DFT results

compound & symmetry & method & result \\
\hline
Ti$_{13}$Mg$_{5}$O$_{30}$ & Cm, #8 & r2SCAN+U & C$_{11}$ 286 GPa; C$_{12}$ 94.6 GPa; C$_{13}$ 163 GPa; C$_{22}$ 274 GPa; C$_{23}$ 110 GPa; C$_{33}$ 305 GPa \\
C$_{16}$H$_{20}$O$_{2}$S & P$\bar{1}$, #2 & HSE06 & calculated electronic band gap 4.8 eV \\
KAtF$_{2}$ & R$\bar{3}$m, #166 & r2SCAN shifted to the HSE06 gap with spin–orbit coupling & calculated energy difference ΔE (absorption onset minus band gap) 0.65 eV; direct absorption onset at α = 10 μm⁻¹ 6.20 eV; coefficient of direct absorption for 589 nm light 0.55 per μm; η$_{max}$ of an ideal 0.5 μm thick solar cell (direct transitions only) 13.1 % \\
MnFe & Imma & r2SCAN & mean Mn Bader volume 12.4 Å3; mean Fe Bader volume 13.2 Å3 \\
Ga$_{4}$La$_{2}$Sr & Immm, #71 & r2SCAN & R at λ = 450 nm 46 %; R at λ = 550 nm 53 %; R at λ = 633 nm 51 %; R at λ = 650 nm 51 % \\
La4Bi2SbP & P2/m & r2SCAN+rVV10 & nearest-neighbour bond length d(La–P) 3.12 angstrom; nearest-neighbour bond length d(La–Sb) 3.21 angstrom; nearest-neighbour bond length d(La–Bi) 3.25 angstrom \\
perovskite rubidium copper trifluoride & I4/mcm, #140 & r2SCAN+U & mean Rb Bader volume 22.1 Å3; mean Cu Bader volume 9.1 Å3; mean F Bader volume 13.3 Å3 \\
C$_{16}$H$_{18}$Cs$_{2}$N$_{4}$O$_{12}$V$_{2}$ & P$\bar{1}$, #2 & r2SCAN+rVV10 & mean Cs Bader volume 35.1 Å3; mean V Bader volume 7.5 Å3; mean C Bader volume 9.7 Å3; mean O Bader volume 17.4 Å3; mean N Bader volume 13.3 Å3; mean H Bader volume 4.3 Å3 \\